Relaxed structures from a DFT study of a neutral Pb atom on Si's site in clean Si(001)-2×1, strained by −3.0% in its plane

They can include metastable forms and reference structures, such as a clean host or a free molecule. Learned potentials proposed many of the starting structures, and made any amorphous part.

A slab (H32PbSi223), relaxed in r2SCAN+rVV10 with the first 64 atoms held:
256
Lattice="14.9135 0 0 0 14.9135 0 0 0 32.5" pbc="T T F"
H 1.111 1.864 6
H 2.618 1.864 6
H 4.839 1.864 6
H 6.346 1.864 6
H 8.568 1.864 6
H 10.074 1.864 6
H 12.296 1.864 6
H 13.803 1.864 6
H 1.111 5.593 6
H 2.618 5.593 6
H 4.839 5.593 6
H 6.346 5.593 6
H 8.568 5.593 6
H 10.074 5.593 6
H 12.296 5.593 6
H 13.803 5.593 6
H 1.111 9.321 6
H 2.618 9.321 6
H 4.839 9.321 6
H 6.346 9.321 6
H 8.568 9.321 6
H 10.074 9.321 6
H 12.296 9.321 6
H 13.803 9.321 6
H 1.111 13.049 6
H 2.618 13.049 6
H 4.839 13.049 6
H 6.346 13.049 6
H 8.568 13.049 6
H 10.074 13.049 6
H 12.296 13.049 6
H 13.803 13.049 6
Si 0 1.864 6.993
Si 3.728 1.864 6.993
Si 7.457 1.864 6.993
Si 11.185 1.864 6.993
Si 0 5.593 6.993
Si 3.728 5.593 6.993
Si 7.457 5.593 6.993
Si 11.185 5.593 6.993
Si 0 9.321 6.993
Si 3.728 9.321 6.993
Si 7.457 9.321 6.993
Si 11.185 9.321 6.993
Si 0 13.049 6.993
Si 3.728 13.049 6.993
Si 7.457 13.049 6.993
Si 11.185 13.049 6.993
Si 0 0 8.38
Si 3.728 0 8.38
Si 7.457 0 8.38
Si 11.185 0 8.38
Si 0 3.728 8.38
Si 3.728 3.728 8.38
Si 7.457 3.728 8.38
Si 11.185 3.728 8.38
Si 0 7.457 8.38
Si 3.728 7.457 8.38
Si 7.457 7.457 8.38
Si 11.185 7.457 8.38
Si 0 11.185 8.38
Si 3.728 11.185 8.38
Si 7.457 11.185 8.38
Si 11.185 11.185 8.38
Si 1.865 0 9.765
Si 5.593 0 9.77
Si 9.321 0 9.765
Si 13.05 0 9.765
Si 1.864 3.728 9.765
Si 5.592 3.728 9.772
Si 9.321 3.728 9.765
Si 13.049 3.728 9.772
Si 1.864 7.457 9.765
Si 5.593 7.457 9.771
Si 9.321 7.457 9.765
Si 13.05 7.457 9.771
Si 1.864 11.186 9.765
Si 5.592 11.186 9.772
Si 9.321 11.186 9.765
Si 13.049 11.186 9.772
Si 1.865 1.863 11.151
Si 5.593 1.863 11.163
Si 9.32 1.863 11.151
Si 13.05 1.859 11.158
Si 1.864 5.592 11.15
Si 5.593 5.593 11.163
Si 9.321 5.592 11.15
Si 13.05 5.593 11.163
Si 1.864 9.321 11.151
Si 5.593 9.321 11.163
Si 9.321 9.321 11.15
Si 13.049 9.321 11.162
Si 1.865 13.051 11.151
Si 5.593 13.051 11.163
Si 9.32 13.051 11.151
Si 13.05 13.055 11.158
Si 0.004 1.857 12.543
Si 3.722 1.862 12.547
Si 7.463 1.862 12.547
Si 11.181 1.857 12.542
Si 0.007 5.592 12.546
Si 3.721 5.593 12.546
Si 7.464 5.591 12.546
Si 11.178 5.593 12.546
Si 0.007 9.321 12.546
Si 3.721 9.322 12.546
Si 7.464 9.321 12.546
Si 11.178 9.321 12.546
Si 0.005 13.055 12.543
Si 3.722 13.052 12.547
Si 7.463 13.051 12.547
Si 11.181 13.057 12.542
Si 0.011 0 13.942
Si 3.712 0 13.942
Si 7.463 0 13.941
Si 11.165 0 13.943
Si 0.01 3.721 13.927
Si 3.721 3.727 13.933
Si 7.473 3.726 13.935
Si 11.185 3.721 13.925
Si 0.009 7.456 13.936
Si 3.71 7.457 13.935
Si 7.467 7.456 13.934
Si 11.168 7.457 13.937
Si 0.01 11.192 13.927
Si 3.721 11.187 13.933
Si 7.473 11.186 13.935
Si 11.185 11.193 13.925
Si 5.588 0 15.311
Si 13.044 0 15.305
Si 1.861 3.715 15.334
Si 5.597 3.727 15.302
Si 9.337 3.714 15.333
Si 13.054 3.729 15.302
Si 5.588 7.457 15.297
Si 13.045 7.456 15.303
Si 1.861 11.198 15.334
Si 5.597 11.186 15.302
Si 9.337 11.2 15.333
Si 13.054 11.185 15.302
Si 1.863 0 15.361
Si 9.311 0 15.361
Si 1.859 7.457 15.351
Si 9.315 7.457 15.35
Si 5.592 1.867 16.69
Si 13.048 1.866 16.684
Si 1.85 5.574 16.728
Si 5.593 5.593 16.678
Si 9.338 5.573 16.726
Si 13.049 5.593 16.685
Si 1.85 9.34 16.728
Si 5.593 9.32 16.679
Si 9.338 9.341 16.726
Si 13.049 9.32 16.685
Si 5.591 13.046 16.69
Si 13.048 13.048 16.684
Si 1.87 1.868 16.758
Si 9.314 1.868 16.758
Si 1.87 13.046 16.758
Si 9.314 13.046 16.758
Si 3.768 1.867 18.123
Si 7.415 1.873 18.123
Si 11.217 1.865 18.107
Si 14.88 1.871 18.106
Si 3.744 5.566 18.077
Si 7.444 5.559 18.073
Si 11.219 5.596 18.109
Si 14.88 5.592 18.107
Si 3.744 9.347 18.078
Si 11.22 9.316 18.109
Si 14.88 9.323 18.107
Si 7.444 9.356 18.074
Si 3.768 13.047 18.123
Si 7.415 13.042 18.123
Si 11.216 13.048 18.107
Si 14.88 13.044 18.105
Si 3.674 7.456 19.393
Si 7.582 7.457 19.368
Si 3.811 0 19.516
Si 7.413 0 19.505
Si 11.254 -0.001 19.495
Si 14.884 0 19.483
Si 3.765 3.735 19.515
Si 7.372 3.736 19.525
Si 11.215 3.731 19.495
Si 14.835 3.732 19.502
Si 11.282 7.456 19.512
Si 14.871 7.457 19.499
Si 3.765 11.179 19.515
Si 7.372 11.179 19.524
Si 11.215 11.181 19.494
Si 14.835 11.183 19.502
Si 1.882 0.001 20.781
Si 1.84 3.733 20.786
Si 9.299 3.729 20.788
Si 1.861 7.458 20.793
Si 9.375 7.454 20.797
Si 1.84 11.183 20.786
Si 9.3 11.179 20.788
Si 9.336 14.911 20.781
Si 5.623 0.001 21.02
Si 13.081 0 20.967
Si 5.558 3.705 21.031
Si 13.016 3.731 20.988
Si 13.088 7.457 20.992
Si 5.558 11.21 21.031
Si 13.016 11.183 20.988
Pb 5.65 7.458 21.064
Si 1.858 1.866 22.149
Si 9.316 1.861 22.152
Si 1.883 5.591 22.166
Si 9.31 5.584 22.171
Si 1.883 9.326 22.165
Si 9.309 9.324 22.17
Si 9.317 13.046 22.151
Si 1.858 13.051 22.151
Si 13.047 1.855 22.395
Si 13.055 5.594 22.416
Si 13.055 9.32 22.415
Si 13.046 13.059 22.395
Si 5.59 1.85 22.45
Si 5.59 13.065 22.45
Si 5.593 5.411 22.63
Si 5.593 9.504 22.629
Si 11.102 1.739 23.69
Si 3.614 1.757 23.727
Si 0.074 1.974 23.697
Si 7.56 1.988 23.735
Si 0.092 5.469 23.714
Si 11.103 5.711 23.712
Si 11.102 9.208 23.71
Si 0.093 9.44 23.712
Si 0.073 12.937 23.698
Si 7.562 12.928 23.731
Si 3.614 13.161 23.728
Si 11.102 13.181 23.691
Si 7.598 5.429 23.809
Si 3.599 5.672 23.799
Si 3.599 9.244 23.799
Si 7.597 9.486 23.809
Si 8.47 0.002 24.452
Si 2.658 3.703 24.524
Si 10.241 3.717 24.477
Si 0.975 7.455 24.482
Si 8.454 7.458 24.505
Si 2.66 11.213 24.524
Si 10.239 11.203 24.475
Si 0.98 14.912 24.455
Si 10.67 0.003 25.241
Si 10.669 7.46 25.242
Si 3.175 0.002 25.254
Si 0.448 3.707 25.259
Si 8.071 3.685 25.32
Si 3.166 7.458 25.292
Si 0.448 11.202 25.258
Si 8.068 11.232 25.319

A slab (H32PbSi223), relaxed in r2SCAN+rVV10 with the first 64 atoms held:
256
Lattice="14.9135 0 0 0 14.9135 0 0 0 32.5" pbc="T T F"
H 1.111 1.864 6
H 2.618 1.864 6
H 4.839 1.864 6
H 6.346 1.864 6
H 8.568 1.864 6
H 10.074 1.864 6
H 12.296 1.864 6
H 13.803 1.864 6
H 1.111 5.593 6
H 2.618 5.593 6
H 4.839 5.593 6
H 6.346 5.593 6
H 8.568 5.593 6
H 10.074 5.593 6
H 12.296 5.593 6
H 13.803 5.593 6
H 1.111 9.321 6
H 2.618 9.321 6
H 4.839 9.321 6
H 6.346 9.321 6
H 8.568 9.321 6
H 10.074 9.321 6
H 12.296 9.321 6
H 13.803 9.321 6
H 1.111 13.049 6
H 2.618 13.049 6
H 4.839 13.049 6
H 6.346 13.049 6
H 8.568 13.049 6
H 10.074 13.049 6
H 12.296 13.049 6
H 13.803 13.049 6
Si 0 1.864 6.993
Si 3.728 1.864 6.993
Si 7.457 1.864 6.993
Si 11.185 1.864 6.993
Si 0 5.593 6.993
Si 3.728 5.593 6.993
Si 7.457 5.593 6.993
Si 11.185 5.593 6.993
Si 0 9.321 6.993
Si 3.728 9.321 6.993
Si 7.457 9.321 6.993
Si 11.185 9.321 6.993
Si 0 13.049 6.993
Si 3.728 13.049 6.993
Si 7.457 13.049 6.993
Si 11.185 13.049 6.993
Si 0 0 8.38
Si 3.728 0 8.38
Si 7.457 0 8.38
Si 11.185 0 8.38
Si 0 3.728 8.38
Si 3.728 3.728 8.38
Si 7.457 3.728 8.38
Si 11.185 3.728 8.38
Si 0 7.457 8.38
Si 3.728 7.457 8.38
Si 7.457 7.457 8.38
Si 11.185 7.457 8.38
Si 0 11.185 8.38
Si 3.728 11.185 8.38
Si 7.457 11.185 8.38
Si 11.185 11.185 8.38
Si 1.864 0 9.765
Si 5.592 0 9.77
Si 9.321 0 9.765
Si 13.049 0 9.765
Si 1.864 3.728 9.765
Si 5.593 3.728 9.772
Si 9.321 3.728 9.765
Si 13.05 3.728 9.772
Si 1.864 7.457 9.765
Si 5.592 7.457 9.771
Si 9.321 7.457 9.765
Si 13.049 7.457 9.771
Si 1.864 11.186 9.765
Si 5.593 11.186 9.772
Si 9.321 11.186 9.765
Si 13.05 11.186 9.772
Si 1.865 1.863 11.151
Si 5.593 1.863 11.163
Si 9.32 1.863 11.151
Si 13.049 1.859 11.158
Si 1.864 5.592 11.15
Si 5.593 5.593 11.163
Si 9.321 5.592 11.151
Si 13.049 5.593 11.162
Si 1.864 9.321 11.15
Si 5.593 9.321 11.163
Si 9.321 9.321 11.15
Si 13.049 9.321 11.163
Si 1.865 13.051 11.151
Si 5.593 13.051 11.163
Si 9.321 13.051 11.152
Si 13.049 13.055 11.158
Si 0.004 1.856 12.542
Si 3.722 1.862 12.547
Si 7.463 1.861 12.547
Si 11.18 1.858 12.543
Si 0.007 5.592 12.546
Si 3.721 5.592 12.546
Si 7.464 5.592 12.546
Si 11.178 5.593 12.546
Si 0.007 9.32 12.545
Si 3.721 9.322 12.546
Si 7.464 9.321 12.546
Si 11.178 9.322 12.546
Si 0.004 13.056 12.542
Si 3.722 13.052 12.547
Si 7.463 13.052 12.547
Si 11.181 13.056 12.543
Si 0.02 0 13.943
Si 3.722 0.001 13.941
Si 7.473 0 13.942
Si 11.174 0 13.942
Si 0 3.72 13.925
Si 3.712 3.727 13.935
Si 7.464 3.726 13.933
Si 11.176 3.722 13.927
Si 0.017 7.456 13.937
Si 3.718 7.457 13.934
Si 7.475 7.456 13.935
Si 11.177 7.457 13.936
Si 0 11.192 13.925
Si 3.712 11.187 13.935
Si 7.464 11.186 13.933
Si 11.176 11.192 13.927
Si 5.597 0 15.311
Si 13.055 0 15.305
Si 1.849 3.714 15.333
Si 5.588 3.727 15.302
Si 9.324 3.715 15.335
Si 13.045 3.728 15.302
Si 5.597 7.457 15.297
Si 13.054 7.457 15.303
Si 1.849 11.2 15.333
Si 5.588 11.186 15.302
Si 9.324 11.199 15.334
Si 13.045 11.185 15.302
Si 1.875 0 15.361
Si 9.322 0 15.361
Si 1.87 7.457 15.35
Si 9.326 7.457 15.351
Si 5.594 1.868 16.69
Si 13.051 1.866 16.684
Si 1.848 5.573 16.726
Si 5.592 5.594 16.678
Si 9.335 5.574 16.728
Si 13.05 5.593 16.684
Si 1.848 9.341 16.727
Si 5.593 9.32 16.678
Si 9.335 9.34 16.728
Si 13.049 9.32 16.685
Si 5.594 13.046 16.69
Si 13.051 13.048 16.683
Si 1.871 1.868 16.758
Si 9.315 1.868 16.758
Si 1.871 13.046 16.758
Si 9.315 13.046 16.758
Si 3.771 1.872 18.123
Si 7.417 1.867 18.123
Si 11.218 1.87 18.106
Si 14.882 1.866 18.107
Si 3.741 5.558 18.073
Si 7.441 5.566 18.077
Si 11.219 5.591 18.107
Si 14.879 5.598 18.109
Si 7.442 9.348 18.078
Si 11.218 9.321 18.108
Si 14.88 9.317 18.11
Si 3.741 9.355 18.074
Si 3.771 13.041 18.123
Si 7.417 13.047 18.123
Si 11.219 13.042 18.105
Si 14.882 13.048 18.107
Si 3.604 7.456 19.368
Si 7.511 7.457 19.393
Si 3.772 0 19.505
Si 7.374 0 19.516
Si 11.215 -0.001 19.483
Si 14.845 0 19.495
Si 3.813 3.736 19.525
Si 7.419 3.736 19.515
Si 11.263 3.731 19.503
Si 14.883 3.732 19.494
Si 11.227 7.456 19.499
Si 14.817 7.457 19.513
Si 3.813 11.178 19.525
Si 7.42 11.179 19.515
Si 11.263 11.182 19.503
Si 14.883 11.182 19.495
Si 1.849 0.001 20.781
Si 1.885 3.733 20.788
Si 9.345 3.732 20.787
Si 1.81 7.458 20.797
Si 9.324 7.455 20.792
Si 1.885 11.183 20.788
Si 9.346 11.182 20.787
Si 9.303 14.912 20.78
Si 5.563 0 21.02
Si 13.018 -0.001 20.967
Si 5.627 3.704 21.031
Si 13.083 3.731 20.988
Si 13.01 7.456 20.992
Si 5.627 11.21 21.031
Si 13.083 11.183 20.988
Pb 5.535 7.456 21.065
Si 9.327 1.863 22.148
Si 1.868 1.865 22.15
Si 1.875 5.588 22.171
Si 9.302 5.589 22.167
Si 1.875 9.328 22.17
Si 9.302 9.323 22.165
Si 9.327 13.049 22.151
Si 1.869 13.051 22.151
Si 5.595 1.849 22.45
Si 13.053 1.855 22.394
Si 13.044 5.593 22.416
Si 13.044 9.32 22.416
Si 13.052 13.058 22.395
Si 5.595 13.064 22.451
Si 5.593 5.41 22.631
Si 5.592 9.504 22.63
Si 0.083 1.735 23.691
Si 7.572 1.756 23.725
Si 3.623 1.986 23.732
Si 11.111 1.974 23.695
Si 11.093 5.471 23.714
Si 0.082 5.707 23.712
Si 0.082 9.205 23.711
Si 11.092 9.441 23.712
Si 3.624 12.926 23.734
Si 11.112 12.937 23.699
Si 0.084 13.177 23.691
Si 7.571 13.16 23.729
Si 3.588 5.427 23.81
Si 7.585 5.673 23.802
Si 7.587 9.244 23.798
Si 3.587 9.485 23.808
Si 2.714 -0.001 24.452
Si 10.204 -0.001 24.453
Si 0.945 3.713 24.476
Si 8.526 3.704 24.523
Si 2.731 7.456 24.505
Si 10.21 7.456 24.483
Si 0.945 11.198 24.476
Si 8.526 11.213 24.524
Si 0.514 -0.001 25.241
Si 0.517 7.456 25.241
Si 8.011 0.003 25.254
Si 3.116 3.682 25.32
Si 10.737 3.707 25.257
Si 8.018 7.46 25.294
Si 3.116 11.229 25.32
Si 10.737 11.203 25.258

A slab (H32PbSi223), relaxed in r2SCAN+rVV10 with the first 64 atoms held:
256
Lattice="14.9135 0 0 0 14.9135 0 0 0 32.5" pbc="T T F"
H 1.111 1.864 6
H 2.618 1.864 6
H 4.839 1.864 6
H 6.346 1.864 6
H 8.568 1.864 6
H 10.074 1.864 6
H 12.296 1.864 6
H 13.803 1.864 6
H 1.111 5.593 6
H 2.618 5.593 6
H 4.839 5.593 6
H 6.346 5.593 6
H 8.568 5.593 6
H 10.074 5.593 6
H 12.296 5.593 6
H 13.803 5.593 6
H 1.111 9.321 6
H 2.618 9.321 6
H 4.839 9.321 6
H 6.346 9.321 6
H 8.568 9.321 6
H 10.074 9.321 6
H 12.296 9.321 6
H 13.803 9.321 6
H 1.111 13.049 6
H 2.618 13.049 6
H 4.839 13.049 6
H 6.346 13.049 6
H 8.568 13.049 6
H 10.074 13.049 6
H 12.296 13.049 6
H 13.803 13.049 6
Si 0 1.864 6.993
Si 3.728 1.864 6.993
Si 7.457 1.864 6.993
Si 11.185 1.864 6.993
Si 0 5.593 6.993
Si 3.728 5.593 6.993
Si 7.457 5.593 6.993
Si 11.185 5.593 6.993
Si 0 9.321 6.993
Si 3.728 9.321 6.993
Si 7.457 9.321 6.993
Si 11.185 9.321 6.993
Si 0 13.049 6.993
Si 3.728 13.049 6.993
Si 7.457 13.049 6.993
Si 11.185 13.049 6.993
Si 0 0 8.38
Si 3.728 0 8.38
Si 7.457 0 8.38
Si 11.185 0 8.38
Si 0 3.728 8.38
Si 3.728 3.728 8.38
Si 7.457 3.728 8.38
Si 11.185 3.728 8.38
Si 0 7.457 8.38
Si 3.728 7.457 8.38
Si 7.457 7.457 8.38
Si 11.185 7.457 8.38
Si 0 11.185 8.38
Si 3.728 11.185 8.38
Si 7.457 11.185 8.38
Si 11.185 11.185 8.38
Si 1.865 0 9.758
Si 5.593 0 9.773
Si 9.321 0 9.764
Si 13.049 0 9.773
Si 1.864 3.727 9.764
Si 5.592 3.728 9.772
Si 9.321 3.728 9.765
Si 13.049 3.728 9.772
Si 1.864 7.457 9.762
Si 5.593 7.457 9.772
Si 9.321 7.457 9.764
Si 13.049 7.457 9.772
Si 1.864 11.186 9.764
Si 5.592 11.186 9.773
Si 9.321 11.186 9.765
Si 13.049 11.186 9.772
Si 1.865 1.859 11.145
Si 1.864 5.593 11.147
Si 9.321 5.593 11.15
Si 1.864 9.32 11.147
Si 9.321 9.321 11.15
Si 1.865 13.054 11.145
Si 9.321 13.051 11.15
Si 5.593 1.864 11.166
Si 9.321 1.863 11.15
Si 13.048 1.864 11.166
Si 5.592 5.592 11.164
Si 13.05 5.592 11.164
Si 5.592 9.321 11.164
Si 13.05 9.321 11.163
Si 5.593 13.05 11.166
Si 13.048 13.05 11.166
Si 0.012 1.857 12.542
Si 3.718 1.859 12.544
Si 7.466 1.863 12.549
Si 11.175 1.863 12.548
Si 0.01 5.592 12.544
Si 3.718 5.594 12.544
Si 7.465 5.592 12.546
Si 11.177 5.593 12.546
Si 0.009 9.321 12.544
Si 3.718 9.32 12.543
Si 7.465 9.321 12.546
Si 11.177 9.322 12.545
Si 7.466 13.05 12.549
Si 0.012 13.056 12.542
Si 3.718 13.055 12.544
Si 11.175 13.051 12.549
Si 0.006 0 13.942
Si 3.71 0.001 13.943
Si 7.465 0 13.941
Si 11.164 0.001 13.942
Si 0.029 3.721 13.924
Si 3.711 3.726 13.926
Si 7.477 3.728 13.937
Si 11.174 3.729 13.936
Si 0.013 7.456 13.934
Si 3.71 7.457 13.936
Si 7.465 7.456 13.935
Si 11.169 7.457 13.935
Si 0.029 11.192 13.924
Si 3.711 11.188 13.926
Si 7.476 11.184 13.937
Si 11.174 11.185 13.936
Si 5.589 0 15.308
Si 13.039 0 15.309
Si 5.587 3.722 15.283
Si 13.066 3.713 15.279
Si 5.587 7.457 15.299
Si 9.317 7.457 15.35
Si 13.048 7.456 15.296
Si 5.587 11.191 15.283
Si 13.066 11.2 15.279
Si 1.856 0.001 15.359
Si 9.313 0 15.36
Si 1.87 3.729 15.354
Si 9.327 3.733 15.359
Si 1.86 7.457 15.354
Si 1.87 11.185 15.354
Si 9.326 11.181 15.359
Si 5.586 1.872 16.679
Si 13.042 1.868 16.685
Si 5.583 5.58 16.663
Si 13.071 5.572 16.65
Si 5.584 9.333 16.664
Si 13.072 9.34 16.65
Si 5.586 13.041 16.679
Si 13.041 13.045 16.685
Si 1.859 1.867 16.757
Si 9.316 1.868 16.759
Si 1.868 5.594 16.756
Si 9.324 5.601 16.759
Si 1.869 9.32 16.757
Si 9.324 9.313 16.759
Si 1.859 13.047 16.757
Si 9.316 13.045 16.758
Si 3.761 1.864 18.11
Si 7.411 1.882 18.108
Si 11.214 1.868 18.117
Si 14.869 1.871 18.11
Si 3.771 5.595 18.111
Si 7.404 5.577 18.091
Si 11.254 5.568 18.074
Si 14.878 5.592 18.106
Si 3.771 9.319 18.111
Si 7.405 9.337 18.092
Si 11.254 9.344 18.074
Si 14.879 9.323 18.107
Si 3.761 13.049 18.11
Si 7.411 13.032 18.107
Si 11.213 13.044 18.117
Si 14.869 13.045 18.109
Si 7.291 7.456 19.43
Si 11.481 7.456 19.382
Si 3.795 0 19.502
Si 7.384 0 19.466
Si 11.244 -0.001 19.505
Si 14.863 0 19.49
Si 3.763 3.731 19.498
Si 7.373 3.741 19.518
Si 11.215 3.738 19.509
Si 14.828 3.735 19.505
Si 0.001 7.457 19.498
Si 3.815 7.457 19.51
Si 3.764 11.183 19.498
Si 7.374 11.174 19.518
Si 11.216 11.174 19.508
Si 14.829 11.181 19.505
Si 9.292 14.909 20.742
Si 1.869 0 20.773
Si 1.839 3.729 20.775
Si 9.295 3.704 20.796
Si 1.905 7.457 20.777
Si 1.84 11.187 20.775
Si 9.296 11.2 20.796
Pb 9.422 7.449 20.854
Si 5.61 0.001 20.991
Si 13.066 0.001 20.99
Si 5.555 3.731 21.006
Si 13.014 3.73 21.002
Si 5.602 7.459 21.025
Si 13.144 7.458 21.013
Si 5.556 11.185 21.006
Si 13.015 11.185 21.002
Si 9.286 1.824 22.117
Si 1.85 1.864 22.143
Si 1.87 5.593 22.144
Si 1.871 9.323 22.142
Si 1.851 13.051 22.145
Si 9.29 13.08 22.116
Si 5.587 1.862 22.421
Si 13.035 1.863 22.417
Si 9.334 5.376 22.391
Si 5.604 5.586 22.447
Si 13.051 5.591 22.44
Si 5.605 9.331 22.448
Si 13.051 9.326 22.439
Si 9.332 9.524 22.388
Si 5.588 13.054 22.422
Si 13.036 13.052 22.418
Si 3.624 1.746 23.701
Si 11.049 1.757 23.651
Si 0.079 1.981 23.706
Si 7.541 1.995 23.71
Si 0.105 5.471 23.711
Si 3.633 5.711 23.714
Si 3.633 9.208 23.712
Si 0.106 9.44 23.708
Si 0.079 12.929 23.707
Si 7.543 12.923 23.707
Si 3.625 13.173 23.703
Si 11.051 13.165 23.655
Si 7.499 5.446 23.84
Si 7.5 9.475 23.843
Si 11.18 5.694 23.873
Si 11.178 9.23 23.87
Si 8.44 0.003 24.428
Si 2.729 3.728 24.455
Si 10.205 3.74 24.509
Si 1.003 7.455 24.457
Si 8.416 7.46 24.507
Si 2.729 11.191 24.456
Si 10.204 11.185 24.512
Si 0.982 14.912 24.45
Si 3.182 0.003 25.241
Si 10.639 0.005 25.209
Si 0.529 3.723 25.245
Si 3.2 7.46 25.247
Si 0.53 11.187 25.246
Si 7.978 3.669 25.346
Si 10.617 7.462 25.306
Si 7.978 11.253 25.348
